DFT results

Compound  Case  Functional  Distance from Au to O (the 4 nearest O) [Å]  Stretching force constant between Au and O (the 4 nearest O) [eV/Å²]  Distance from Au to O (the 5th to 6th nearest O) [Å]  Stretching force constant between Au and O (the 5th to 6th nearest O) [eV/Å²]
monoclinic Ga2O3  Au_{Ga} center, octahedrally coordinated Ga site, q = +2  hybrid DFT (HSE06)  1.98  15.8  2.01  13.3